Formula; Space group; System; Method; Remark; Result
β-Si3N4(0001) with 6.0 Cl and 6.0 NH per nm²; -; recoil ejection of NH from the surface, recoil group: whole NH, direction: outward normal, N-Si bonds to surface: 2, depth of group's N below highest atom: 1.88 Å, cell: 1.50 nm², temperature: 0 K; HSE06 on r²SCAN geometries; not checked against measurements; energy to remove a neutral NH fragment to infinity without any relaxation 7.36 eV
amorphous HfF₄; -; reaction Hf(C2H5)2* + F* + Zn(C2H5)2(g) → Hf(C2H5)3* + ZnF(C2H5)(g) at a top Hf atom (originally bonded to 6 F), 1.39 nm² supercell; RPBE//r²SCAN+rVV10; "not checked against measurements; one site of one small amorphous model"; reaction energy of the ligand's uptake 2.24 eV
CO on the clean wurtzite ZnO(10-10) surface; -; non-dissociative adsorption, θ = 0.75 nm⁻²; r²SCAN+rVV10; -; "adsorbate net charge from Bader analysis 0.03 e; shift in the local vacuum level above the surface upon adsorption -0.27 eV"
aqueous Sc-O scission with HF as the etching species (Sc(OH)F(H₂O)-OSc(OH)₂(H₂O) cluster for Sc₂O₃); -; pathway with the entering group first bound to the metal, at 1 M etchant with 3 more explicit waters; PBE0-D3(BJ)/SMD//B3LYP-D4; "this method missed its lab check; includes the metal's uptake of water; the metal may hold too few waters; forms with a further bridge, which can be much lower, were left out"; "relative Gibbs energy of the pre-reactive complex (25 °C, separated reactants as zero) -65.1 kJ mol⁻¹; Gibbs free energy of the first transition state (Sc-F bond formation) relative to the separated reactants at 25 °C -25.4 kJ mol⁻¹; ΔG(INT) relative to isolated reactants (bond unbroken, new metal-bound group other than H₂O, T = 25 °C) -90.2 kJ mol⁻¹; ΔG_TS2 relative to the free reactants (Sc-O breaking, T = 25 °C) -44.6 kJ mol⁻¹; free energy of the product complex with respect to the isolated reactants at 25 °C -79.3 kJ mol⁻¹"
dissociation of adsorbed RuF into adsorbed Ru and F on Ru(0001) with 11.8 preadsorbed O atoms per nm²; -; supercell area of 1.02 nm²; rev-vdW-DF2; "this method missed its lab check on clean surfaces' barriers; the top lies below the separated reactants or products"; "activation energy from the adsorbed reactant 0.96 eV; transition-state destabilisation relative to the clean surface, both energies referenced to the gas (positive = less stable) 0.96 eV"
[Ta(C₅H₇O₂)(OH)₄] in aqueous solution; -; "octahedral, singlet, ligand bound by 2 carbonyl O; ligand, in any protonation state: acetylacetonate"; B3LYP-D4/C-PCM with no outer waters; -; "oxygen–hydrogen bond length for the most positive hydrogen 0.968 angstrom; zero-point energy correction 425.4 kJ mol⁻¹; Ta coordination number 6"
SrAlGe; P-6m2, hexagonal; r2SCAN-optimized geometry; r²SCAN + spin-orbit coupling; the lattice has imaginary phonons at 295 K in one or more functionals; "ρλ along the a axis at constant λ 17.3 ×10⁻¹⁶ Ω m²; ρ₀λ product along c (constant mean free path approximation) 26.7 ×10⁻¹⁶ Ω m²; resistivity scaling figure of merit ρλ (constant-λ approximation, from orientation-averaged σ) 19.6 ×10⁻¹⁶ Ω m²"
α-Al₂O₃; R-3c, rhombohedral; Sb_Al, charge +1, spin 1/2, about C3 symmetry, nucleus: O with 3 Al at 1.85 to 1.97 Å and 1 Sb at 2.04 Å, 2.04 Å from the atom with the most spin, mean of 3 alike; PBEsol on HSE06 geometries; this charge is never the stable one; "isotropic part of the ¹⁷O hyperfine tensor -103 MHz; A_dip(¹⁷O) (A∥ = A_iso + 2A_dip) -25.4 MHz; CQ(¹⁷O) 2.53 MHz; N↑ − N↓ in the atom's Voronoi cell 0.152 electrons"
reaction Ni(cyclo[CCHCHCHCH])(NO)* → Ni(NO)* + cyclo[CCHCHCHCH]* on Ni-terminated δ-Ni2Si(100) (axes b < a < c); -; -; harmonic transition-state theory on r²SCAN+rVV10//rev-vdW-DF2; the same calculation in rev-vdW-DF2 missed its lab check on barriers; "log10 of the forward rate coefficient in s⁻¹ at 200 °C 7.1; log10 of the forward rate coefficient in s⁻¹ at 300 °C 8.1; log10 of the forward rate coefficient in s⁻¹ at 400 °C 8.8; base-10 logarithm of the per-site reverse rate constant in s⁻¹ at 300 °C and unit coverages 7.9"
diamond (C); -; Hf_C, neutral charge state, defect density 1×10²⁰ cm⁻³; PBEsol (partly with r²SCAN force constants) + T-matrix and Boltzmann transport; "the same calculation in r2SCAN missed its lab check; from a small supercell, whose images affect the defect strongly"; "lattice thermal conductivity (LTC) at T = 200 K 417 W/m-K; lattice thermal conductivity (LTC) at T = 400 K 351 W/m-K; lattice thermal conductivity (LTC) at T = 600 K 331 W/m-K"
outward diffusive transport of O at the mixed Ni–Si termination of NiSi(111); -; axes b < a < c, the most weakly bound atom of an adsorbed layer of 5.2 O atoms/nm² (4 per cell), with the others left on the surface, from its most stable site 2.15 to 4.3 Å deep to that up to 2.15 Å deep; rev-vdW-DF2; "not checked against measurements; the layer reconstructs the surface, and other reconstructions may be lower; a lower route may have been missed"; "overall classical barrier height (ZPE excluded) 1.02 eV; ΔE_ZPE (transition state minus initial state) -0.03 eV; frequency factor at 300 °C 9.6e+12 s⁻¹"
Al₃Sc; Pm-3m, cubic; free-standing 0.72 nm thick (110) film, 5 atomic planes, Al termination on each side, ordered O adsorption on the top surface at 4.2 atoms nm⁻², [1-10] transport at 300 K; RPBE on rescaled r²SCAN geometries; not checked against measurements; "Sharvin conductance per unit width 2.68 G₀/nm; ballistic electrical conductance divided by cross-section area 0.284 ×10¹⁵ S/m²; (G_bal/A)/(G_bal/A)_bulk 0.505; conductivity normalised by its bulk value at the same constant τ 0.222; G_bal/G_bal,clean along the same crystal direction 0.432"
cyclo[CH(SiCl₃)CHCHCHCH]* on Si-terminated RhSi(011) (MnP structure, b < a < c); -; -; r²SCAN+rVV10//rev-vdW-DF2; the same calculation in rev-vdW-DF2 missed its lab check on binding energies; "adsorption free energy in the harmonic approximation at 200 °C and 10 Pa -0.43 eV; adsorption free energy in the harmonic approximation at 300 °C and 10 Pa -0.12 eV; adsorption free energy in the harmonic approximation at 400 °C and 10 Pa 0.18 eV"
borophosphosilicate glass with three B and two P to 14 Si (modelled as Si28B6P4O75); -; one Cl2 molecule; r²SCAN+rVV10; "not checked against measurements; the glass is a bond-switching model"; "median over 5 cells of the minimum solution energy (relative to the free gas, negative if bound) -0.49 eV; median of the minimum-energy-site solution energies of 5 cells (ZPVE included, free gas as reference, negative means bound) -0.46 eV"
wurtzite AlN with 16.7% B on the cation sublattice; -; uniform switching path through layered-hexagonal, (0001) film, ε_biax = 0%, one quasirandom Al₄₀B₈N₄₈ cell; r²SCAN+rVV10; "this method missed its lab check; real films switch at far lower fields"; "Ec (intrinsic, max. path slope, forward) 38.0 MV/cm; intrinsic switching field from the maximum slope of the energy path, backward 37.6 MV/cm"
e + LaCl₃(NH₃) → NH₃ + LaCl₃+ + 2e (dissociative ionization, gas phase); -; -; ωB97M-V//ωB97X-D3(BJ); not checked against measurements; thermodynamic threshold energy at 0 K 11.36 eV